With r2SCAN+rVV10, we obtain for the band of the wag of SiH2 bonded to two O (mixed with the Si-O stretch of OH bonded to Si; one mode per cell) at the reacting site after the step O-SiH2I* + H2O → O-SiH2(OH)* + HI (earlier: SiH2I2 binds at O-H and loses I as HI) on hydroxylated (101) face of α-cristobalite SiO₂ with 4.9 OH nm⁻² present as single silanols (A_cell = 1.6 nm²) (remark: not checked against measurements; the product may have lower forms) an infrared intensity I⊥ (per cell, field perpendicular to the surface plane) of 0.1 km/mol.